crystal, space group, functional, remark, effective mass of electrons [m0]
scandium niobium oxide (ScNbO4), I41/amd, DFT (PBEsol), -, 0.96
MgCdZn4Se2Te4, C222, DFT (PBEsol), -, 0.10
LiRbK2OI2, I4mm, r2SCAN meta-GGA, -, 0.39
Ba2CaSbBr2Cl, P4/mmm, r2SCAN meta-GGA, -, 0.44
gold aluminum sulfide (AuAlS2), R-3m, HSE06 hybrid DFT, -, 0.31
francium cesium iodide (FrCs3I4), Cmmm, DFT (PBEsol), -, 0.33
Al4NAs2P, R3m, HSE12s, -, 0.18
strontium copper selenide (SrCu2Se2), P-3m1, DFT-LDA, -, 0.08
Pb2SO, Pmc21, r2SCAN+rVV10, -, 0.36
CsRb3Sr2Ca2As4, Fmm2, rev-vdW-DF2, -, 0.21
lithium strontium antimonide (LiSrSb), P-6m2, TASK, -, 0.63
KNbSe3, R-3, DFT (PBEsol), doubtful, 1.30
LuZnPO, R-3m, DFT-LDA, -, 0.34
iridium aluminum sulfide (IrAlS), Pmn21, MS2, -, 0.64
chromium aluminum selenide (CrAlSe3), Cmc21, r2SCAN meta-GGA, -, 0.78
HfSn3S6Se2, R-3m, DFT (PBEsol), -, 0.42
strontium tin lead bromide (Sr2SnPbBr8), C2/m, r2SCAN+rVV10, -, 0.69
AgInSTe, I212121, r2SCAN meta-GGA, -, 0.09
cesium rubidium beryllium arsenide (Cs2Rb2BeAs2), R-3m, HSE06 hybrid DFT, -, 0.28
calcium magnesium tungsten oxide (CaMg2WO6), R3, r2SCAN meta-GGA, doubtful, 2.73
Ba2Bi2O2Se3, C2/m, DFT (PBEsol), -, 0.33
lithium indium niobium oxide (LiIn2NbO6), R3, r2SCAN+D3(BJ)-ATM, -, 0.49
lithium magnesium tin sulfide (Li2MgSnS4), P2/m, HISS, -, 0.42
Cs2HgGeS4, C2, LAK, -, 0.49
ZnIn3AsS4, P1, r2SCAN+D4, -, 0.18
cesium palladium telluride (Cs2PdTe2), Immm, MS1, -, 0.65
KAlSeS, C2, r2SCAN meta-GGA, -, 0.36
Li2InGaSe4, I-42m, DFT (PBEsol), -, 0.16
tin hafnium oxide (SnHfO3), R3m, mBEEF, -, 0.43
PbHgSTe, Pmm2, DFT-LDA, -, 0.31
Na2H4O2BrI, Pmm2, r2SCAN+D3(BJ)-ATM, -, 0.37
KBaBO3, C2/m, DFT (PBEsol), -, 0.59